Computed values

Compound; Case; Theory; Remark; ¹⁷O QCC (C_Q) [MHz]; Electric-field-gradient (EFG) asymmetry η
amorphous InGaZnO4 (cooled at 270 K/ps); "O atom (neighbours Zn at 1.85 Å (which has 3 O), In at 2.03 Å (4 O), In at 2.22 Å (6 O); 3.19 Å from the defect) at an O vacancy (charge +2; the missing O was bonded to 2 In and 1 Zn; nearest metals Zn at 2.0 Å, In at 2.0 Å, In at 2.6 Å, Ga at 3.1 Å and Ga at 3.2 Å)"; r2SCAN; "such values missed their lab check; a learned potential made the glass"; 5.88; 0.47